LaP2Ru2(101) surface (space group I4/mmm, tetragonal), 11.4 Å thick film / PBE / surface energy 1.49 J/m²
Sc2O3 (space group R3m), (11-20) surface, 6.8 Å film / rigid-ion Morse (force field) / surface energy 1.37 J/m²
Mo2NbTi(010) surface (space group Imm2, orthorhombic), 8.8 Å thick film / PBE (remark: doubtful: it includes the strain energy of another functional's geometry) / surface energy 2.37 J/m²
AlGaLi2O4(010) surface (space group C2/m, monoclinic), 4.3 Å thick film / PBE / surface energy 1.76 J/m²
AsClGa2(100) surface (space group Pmn21, orthorhombic), 7.9 Å thick film / PET-OMat-S (machine-learned potential) (remark: doubtful: the cells may differ in a second way, such as a distortion that only some of them made, so their differences needn't come from the stated change) / surface energy 0.10 J/m²
WMo2 (space group P-3m1), (0001) surface, 13.6 Å film / EAM (force field) / surface energy 2.89 J/m²
ordered Ge0.5Si0.5O2(001) surface (space group P21, monoclinic), 14.1 Å thick film / PET-OMat-S (machine-learned potential) / surface energy 1.41 J/m²
O8PbSn3(010) surface (space group Cmmm, orthorhombic), 6.9 Å thick film / PET-MAD-S 1.6 (machine-learned potential) / surface energy 0.97 J/m²
ordered Pt2Ge0.5Si0.5(100) surface (space group C2/m, monoclinic), 6.6 Å thick film / PBEsol / surface energy 1.33 J/m²
HgP4(010) surface (space group P21/c, monoclinic), 15.6 Å thick film / r2SCAN / surface energy 0.73 J/m²
CN2Nb3(010) surface (space group Amm2, orthorhombic), 13.7 Å thick film / r2SCAN / surface energy 3.23 J/m²
PbS2Sn(110) surface (space group P4/mmm, tetragonal), 14.6 Å thick film / PBE (remark: doubtful: it includes the strain energy of another functional's geometry) / surface energy 0.20 J/m²
Ca2In(010) surface (space group Pnma, orthorhombic), 10.6 Å thick film / PBEsol / surface energy 0.72 J/m²
m-zirconium(IV) oxide(001) surface, 8.0 Å thick film / LDA (remark: doubtful: it includes the strain energy of another functional's geometry) / surface energy 1.70 J/m²; vs measured: ZrO2 (monoclinic, P21/c): mean surface energy 3.4 J/m² (surface enthalpy, anhydrous surface, averaged over facets, calorimetry on nanoparticles)
AuCuTe(010) surface (space group Cmcm, orthorhombic), 4.4 Å thick film / LDA (remark: doubtful: it includes the strain energy of another functional's geometry) / surface energy 0.49 J/m²
AsIn3Sb2(10-10) surface (space group P-3m1, trigonal), 7.1 Å thick film / r2SCAN (remark: doubtful: it includes the strain energy of another functional's geometry) / surface energy 0.41 J/m²
orthorhombic magnesium germanium nitride(010) surface (space group Pna21, orthorhombic), 10.0 Å thick film / PBEsol / surface energy 1.81 J/m²
B4Fe2Mo(001) surface (space group Immm, orthorhombic), 6.3 Å thick film / PET-OMat-S (machine-learned potential) / surface energy 2.40 J/m²
HfO6Ta2(11-20) surface (space group P-3m1, trigonal), 7.2 Å thick film / PBE (remark: doubtful: it includes the strain energy of another functional's geometry) / surface energy 0.45 J/m²
Fe3Ni2(10-11) surface (space group R-3m, rhombohedral), 9.9 Å thick film / PET-OMat-S (machine-learned potential) / surface energy 2.41 J/m²
Sr2TiSnO6 (space group P4/mbm), (100) surface, 5.7 Å film / r2SCAN / surface energy 1.10 J/m²
C6PbSi5(10-10) surface (space group P31m, trigonal), 4.8 Å thick film / PBEsol (remark: doubtful: it includes the strain energy of another functional's geometry) / surface energy 2.73 J/m²
CoAl (cobalt monoaluminide) (space group R-3m, rhombohedral), (11-20)-oriented surface, 8.0 Å thick film / PBEsol / surface energy 2.07 J/m²
LiTaO3 (lithium metatantalate) (space group Cmcm, orthorhombic), (010)-oriented surface, 3.8 Å thick film / PET-OMat-S+D3(BJ) (machine-learned potential) / surface energy 3.03 J/m²